DFT results

| Formula | Case | Method | Remark | Hf 4f7/2 CLS relative to the substrate component [eV] |
|---|---|---|---|---|
| amorphous HfO2 with 6.7 OH per nm² | surface Hf atom (bonded to 6 O, and to I of the adsorbate; 3.1 Å below the adsorbate-free surface's top heavy atom) beside intact adsorbed SiI4, coverage 0.84 per nm² | PBEsol ΔSCF on r²SCAN+rVV10 geometries | its lab check passed, but had no case like this; one small patch, and a learned potential made the glass; at best metastable, as a reacted form is lower; less sure for a transition metal in a compound | 0.35 |